Simulation summary

Ba$_{2}$HfS$_{2}$Se$_{2}$ in I4/mmm, no. 139; HSE06 (remark: doubtful); hole effective mass m$_{h}$* harmonically averaged over directions: 0.607 mₑ
O$_{5}$SW$_{2}$ in P4mm, no. 99; PBEsol; hole effective mass m$_{h}$* harmonically averaged over directions: 1.255 mₑ; G$_{VRH}$: 40.04 GPa; VRH Young's modulus: 96.56 GPa; Hill-averaged Poisson ratio: 0.206; highest Γ-point phonon frequency of the simulation cell: 1047 cm-1